Relaxed structures from a DFT study of Ga on Si's site next to interstitial O in SiC (P63mc); 4H polytype

They can include metastable forms, forms that only their symmetry keeps from distorting, and reference structures, such as a clean host or a free molecule. Many lattices were held, and may come from another functional. Learned potentials proposed many of the starting structures, and made any amorphous part.

A supercell with the defect (48 C, 1 Ga, 1 O and 47 Si atoms, net moment 1 μB), relaxed in r2SCAN:
97
Lattice="9.2337 5.3311 0 -9.2337 5.3311 0 0 5.3311 10.0772" pbc="T T T"
Ga -1.539 2.941 0.05
Si 3.081 5.323 0
Si -4.644 7.977 0.002
Si 1.567 7.977 0.002
Si 6.039 5.211 0.117
Si 0.117 10.542 0.117
C 1.534 2.657 1.885
C -6.155 5.318 1.892
C -3.077 5.323 1.877
C -0.001 5.323 1.878
C 3.078 5.318 1.893
C -4.63 7.983 1.894
C -1.539 7.992 1.887
C 1.552 7.982 1.895
C 4.622 7.988 1.885
C -1.539 2.634 1.99
C 6.109 5.293 1.967
C 0.047 10.624 1.967
Si 0.01 1.765 2.539
Si -4.613 4.434 2.511
Si -1.538 4.435 2.53
Si 1.537 4.434 2.511
Si -6.164 7.094 2.521
Si -3.084 7.1 2.507
Si 0.008 7.099 2.507
Si 3.087 7.094 2.521
Si 6.148 7.096 2.538
Si -1.538 9.77 2.526
Si 4.588 4.413 2.565
Si 1.57 9.744 2.565
C 1.544 4.441 4.405
C -1.538 4.452 4.416
C -6.16 7.102 4.415
C -3.08 7.115 4.395
C 0.005 7.115 4.395
C 3.084 7.103 4.415
C 6.147 7.114 4.427
C -4.63 9.764 4.443
C -1.538 9.814 4.389
C 1.555 9.764 4.444
C 4.614 9.772 4.404
C 0.011 12.445 4.427
Si -3.089 5.331 5.005
Si 0.012 5.331 5.005
Si 3.073 5.332 5.05
Si -7.692 8 5.043
Si -4.624 7.99 5.041
Si 1.547 7.99 5.042
Si 4.615 8 5.043
Si 7.696 8 5.038
Si -1.538 8.05 4.957
Si -3.086 10.676 5.036
Si 0.009 10.676 5.036
Si 3.084 10.663 5.05
C -1.539 8.101 6.795
C -0.003 5.342 6.899
C -4.622 7.998 6.922
C 1.543 7.998 6.922
C 4.614 8.017 6.927
C -6.167 10.674 6.935
C -3.086 10.693 6.913
C 0.008 10.694 6.913
C 3.088 10.674 6.935
C 6.157 10.674 6.899
C -1.539 13.343 6.931
C 1.54 13.348 6.927
Si -1.539 6.317 7.235
Si -3.096 8.922 7.526
Si 0.016 8.922 7.526
Si 1.525 6.231 7.563
Si -6.157 8.895 7.562
Si 3.076 8.895 7.562
Si 6.158 8.896 7.561
Si -4.627 11.571 7.555
Si -1.54 11.564 7.551
Si 1.547 11.571 7.556
Si 4.629 11.562 7.564
Si -0.004 14.227 7.561
O -1.538 6.766 8.818
C -3.192 8.973 9.391
C 0.113 8.974 9.39
C -1.539 11.548 9.446
C -4.649 11.566 9.449
C 1.571 11.567 9.45
C 1.518 6.214 9.461
C 6.127 8.829 9.46
C -6.164 8.884 9.455
C 3.085 8.884 9.455
C 4.636 11.545 9.462
C 0.028 14.161 9.46
C 7.694 11.161 9.808
Si -4.613 8.008 10.068
Si 1.536 8.008 10.067
Si -6.159 10.654 10.076
Si -3.111 10.69 10.055
Si 0.034 10.69 10.055
Si -1.538 13.31 10.074

A supercell with the defect (48 C, 1 Ga, 1 O and 47 Si atoms, net moment 1 μB), relaxed in HSE06:
97
Lattice="9.2337 5.3311 0 -9.2337 5.3311 0 0 5.3311 10.0772" pbc="T T T"
Si 3.082 5.324 -0.001
Si -4.644 7.976 0.002
Si 1.566 7.977 0.002
Ga -1.539 2.945 0.051
Si 6.038 5.21 0.117
Si 0.118 10.541 0.117
C 1.535 2.657 1.885
C -6.156 5.318 1.893
C -3.077 5.323 1.878
C -0.001 5.323 1.878
C 3.078 5.318 1.893
C -4.63 7.983 1.895
C -1.539 7.992 1.888
C 1.552 7.982 1.895
C 4.621 7.989 1.885
C -1.539 2.635 1.99
C 6.109 5.293 1.967
C 0.047 10.624 1.967
Si 0.01 1.765 2.539
Si -4.613 4.434 2.511
Si -1.538 4.435 2.532
Si 1.537 4.434 2.511
Si -6.164 7.094 2.521
Si -3.084 7.099 2.507
Si 0.008 7.099 2.507
Si 3.087 7.094 2.521
Si 6.148 7.096 2.539
Si -1.538 9.77 2.525
Si 4.588 4.413 2.565
Si 1.57 9.744 2.565
C 1.545 4.441 4.405
C -1.538 4.452 4.417
C -6.16 7.102 4.415
C -3.08 7.115 4.396
C 0.004 7.114 4.396
C 3.084 7.102 4.415
C 6.147 7.114 4.427
C -4.63 9.764 4.443
C -1.538 9.814 4.389
C 1.555 9.764 4.444
C 4.613 9.772 4.404
C 0.012 12.445 4.428
Si -3.09 5.331 5.004
Si 0.013 5.331 5.005
Si 3.073 5.332 5.049
Si -7.691 8 5.043
Si -4.624 7.989 5.041
Si 1.547 7.989 5.041
Si 4.615 8 5.042
Si 7.695 8 5.037
Si -1.538 8.05 4.956
Si -3.086 10.676 5.035
Si 0.009 10.676 5.036
Si 3.084 10.663 5.05
C -1.539 8.101 6.795
C -0.002 5.342 6.899
C -4.622 7.998 6.923
C 1.543 7.997 6.922
C 4.614 8.017 6.927
C -6.166 10.674 6.935
C -3.086 10.694 6.913
C 0.008 10.694 6.913
C 3.087 10.674 6.936
C 6.156 10.674 6.899
C -1.539 13.343 6.931
C 1.54 13.348 6.927
Si -1.54 6.317 7.234
Si -3.097 8.922 7.526
Si 0.017 8.922 7.526
Si 1.525 6.23 7.563
Si -6.157 8.896 7.562
Si 3.076 8.895 7.562
Si 6.157 8.896 7.561
Si -4.627 11.571 7.555
Si -1.54 11.564 7.551
Si 1.547 11.571 7.555
Si 4.628 11.562 7.564
Si -0.004 14.227 7.562
O -1.538 6.761 8.818
C -3.192 8.974 9.391
C 0.113 8.974 9.39
C -1.539 11.548 9.446
C -4.65 11.566 9.449
C 1.572 11.567 9.45
C 1.519 6.214 9.461
C 6.126 8.829 9.46
C -6.165 8.884 9.455
C 3.086 8.885 9.455
C 4.636 11.545 9.462
C 0.028 14.16 9.46
C 7.694 11.162 9.801
Si -4.615 8.009 10.067
Si 1.537 8.009 10.066
Si -6.159 10.654 10.076
Si -3.111 10.691 10.055
Si 0.035 10.692 10.054
Si -1.538 13.311 10.074

A supercell with the defect (48 C, 1 Ga, 1 O and 47 Si atoms, net moment 1 μB), relaxed in PBEsol:
97
Lattice="9.2337 5.3311 0 -9.2337 5.3311 0 0 5.3311 10.0772" pbc="T T T"
Si 3.081 5.324 -0.001
Si -4.643 7.98 0.002
Si 1.566 7.981 0.002
Ga -1.539 2.932 0.066
Si 6.04 5.22 0.119
Si 0.116 10.552 0.12
C 1.535 2.656 1.884
C -6.156 5.318 1.892
C -3.076 5.322 1.877
C -0.001 5.322 1.878
C 3.078 5.317 1.892
C -4.63 7.982 1.894
C -1.539 7.993 1.887
C 1.552 7.982 1.894
C 4.622 7.987 1.885
C -1.539 2.635 2.002
C 6.108 5.293 1.971
C 0.048 10.624 1.972
Si 0.013 1.763 2.543
Si -4.614 4.433 2.509
Si -1.538 4.438 2.532
Si 1.537 4.432 2.51
Si -6.164 7.093 2.521
Si -3.084 7.099 2.505
Si 0.008 7.099 2.506
Si 3.088 7.092 2.521
Si 6.145 7.094 2.542
Si -1.538 9.772 2.523
Si 4.587 4.411 2.567
Si 1.572 9.743 2.567
C 1.547 4.439 4.402
C -1.538 4.452 4.418
C -6.159 7.101 4.414
C -3.08 7.114 4.393
C 0.005 7.114 4.393
C 3.084 7.101 4.415
C 6.146 7.114 4.43
C -4.63 9.762 4.445
C -1.538 9.818 4.387
C 1.555 9.763 4.446
C 4.612 9.771 4.402
C 0.013 12.445 4.43
Si -1.538 8.051 4.948
Si -3.092 5.33 5.001
Si 0.015 5.33 5.002
Si -7.69 8 5.044
Si -4.623 7.988 5.042
Si 1.547 7.988 5.042
Si 4.614 8 5.044
Si 7.696 7.999 5.038
Si -3.086 10.675 5.037
Si 0.01 10.675 5.038
Si 3.073 5.331 5.051
Si 3.084 10.662 5.051
C -1.54 8.103 6.788
C 0.002 5.337 6.894
C -4.621 7.997 6.923
C 1.541 7.996 6.923
C 4.613 8.016 6.928
C -6.166 10.673 6.936
C -3.086 10.691 6.915
C 0.007 10.692 6.915
C 3.087 10.673 6.936
C 6.152 10.669 6.895
C -1.54 13.341 6.931
C 1.541 13.348 6.929
Si -1.54 6.31 7.21
Si -3.093 8.918 7.527
Si 0.012 8.918 7.527
Si 1.525 6.23 7.563
Si -6.156 8.895 7.562
Si 3.074 8.895 7.562
Si 6.157 8.896 7.56
Si -4.627 11.57 7.555
Si -1.54 11.563 7.552
Si 1.546 11.571 7.556
Si 4.628 11.561 7.564
Si -0.004 14.227 7.56
O -1.537 6.766 8.799
C -3.184 8.966 9.395
C 0.105 8.967 9.394
C -1.539 11.55 9.447
C -4.648 11.566 9.449
C 1.569 11.567 9.45
C 1.52 6.215 9.46
C 6.13 8.835 9.458
C -6.163 8.885 9.455
C 3.084 8.885 9.455
C 4.634 11.546 9.461
C 0.024 14.168 9.458
C 7.694 11.203 9.825
Si -4.613 8.007 10.068
Si 1.536 8.007 10.067
Si -6.159 10.655 10.076
Si -3.108 10.689 10.056
Si 0.032 10.69 10.055
Si -1.538 13.315 10.073

A supercell with the defect (48 C, 1 Ga, 1 O and 47 Si atoms, net moment 1 μB), relaxed in RPBE:
97
Lattice="9.2337 5.3311 0 -9.2337 5.3311 0 0 5.3311 10.0772" pbc="T T T"
Si -4.643 7.981 0.001
Si 1.565 7.981 0.002
Ga -1.539 2.939 0.073
Si 6.037 5.218 0.121
Si 0.119 10.55 0.122
C 1.535 2.656 1.884
C -6.155 5.318 1.891
C -3.076 5.322 1.877
C -0.002 5.322 1.877
C 3.078 5.318 1.892
C -4.63 7.983 1.894
C -1.539 7.993 1.886
C 1.552 7.982 1.894
C 4.622 7.987 1.885
C -1.539 2.635 2.013
C 6.107 5.294 1.973
C 0.049 10.625 1.974
Si 0.014 1.763 2.546
Si -4.614 4.433 2.509
Si -1.538 4.439 2.536
Si 1.537 4.432 2.51
Si -6.164 7.093 2.521
Si -3.084 7.1 2.505
Si 0.008 7.099 2.505
Si 3.087 7.093 2.521
Si 6.144 7.094 2.545
Si -1.538 9.772 2.524
Si 4.586 4.411 2.567
Si 1.572 9.743 2.567
C 1.547 4.439 4.401
C -1.538 4.453 4.419
C -6.159 7.101 4.414
C -3.081 7.114 4.393
C 0.005 7.114 4.393
C 3.084 7.101 4.414
C 6.145 7.114 4.431
C -4.631 9.762 4.445
C -1.538 9.818 4.387
C 1.555 9.763 4.446
C 4.611 9.77 4.401
C 0.013 12.445 4.432
Si -1.538 8.051 4.948
Si -3.092 5.33 5
Si 0.016 5.33 5.001
Si -7.69 8 5.044
Si -4.624 7.988 5.041
Si 1.547 7.988 5.042
Si 4.613 8 5.044
Si 7.696 8 5.038
Si -3.086 10.675 5.037
Si 0.01 10.675 5.038
Si 3.073 5.331 5.05
Si 3.084 10.662 5.05
C -1.539 8.103 6.787
C 0.004 5.336 6.892
C -4.621 7.996 6.923
C 1.542 7.996 6.922
C 4.613 8.016 6.928
C -6.166 10.673 6.936
C -3.086 10.692 6.915
C 0.007 10.692 6.915
C 3.087 10.673 6.936
C 6.151 10.668 6.893
C -1.539 13.342 6.932
C 1.541 13.348 6.928
Si -1.54 6.308 7.205
Si -3.094 8.918 7.526
Si 0.013 8.918 7.526
Si 1.525 6.229 7.563
Si -6.156 8.895 7.562
Si 3.075 8.895 7.562
Si 6.157 8.895 7.559
Si -4.627 11.57 7.555
Si -1.54 11.563 7.552
Si 1.547 11.571 7.556
Si 4.628 11.561 7.564
Si -0.003 14.227 7.56
O -1.537 6.758 8.796
C -3.19 8.97 9.392
C 0.112 8.97 9.39
C -1.539 11.55 9.446
C -4.648 11.567 9.449
C 1.57 11.568 9.449
C 1.52 6.216 9.46
C 6.13 8.835 9.457
C -6.164 8.885 9.454
C 3.085 8.886 9.454
C 4.634 11.546 9.461
C 0.025 14.168 9.457
C 7.694 11.193 9.829
Si -4.615 8.007 10.067
Si 1.538 8.007 10.066
Si -6.159 10.655 10.075
Si -3.11 10.69 10.055
Si 0.033 10.691 10.055
Si 3.082 10.656 10.076
Si -1.538 13.315 10.072
